Computed values

1. SrAg2P4O12 [P4/nbm]: DFT (r2SCAN) (remark: without LO-TO splitting) top optical phonon 1254 cm-1
2. Sr2AgZnF8 [P-1]: DFT (r2SCAN) (remark: has imaginary modes; without LO-TO splitting) top optical phonon 446 cm-1